{"compound": "rutile TiO2", "space_group": "P42/mnm", "system": "Pd on Ti's site, charge -2, spin 1, about D2h symmetry, nucleus: Ti with 6 O at 1.86 to 2.01 Å, 2.93 Å from the atom with the most spin, mean of 2 alike", "method": "PBEsol on HSE06 geometries", "remark": "not checked against measurements", "⁴⁷Ti quadrupolar coupling constant [MHz]": 24.9}